DFT results

compound, theory, remark, reaction threshold energy from thermochemistry at 0 K [eV]
the gas-phase ion-pair formation e⁻ + ZrF(NMe2) → ZrF⁺ + NMe2⁻ + e⁻, CCSD(T)//ωB97X-D3(BJ), not checked against measurements; a ground state's spin is unsure, 10.13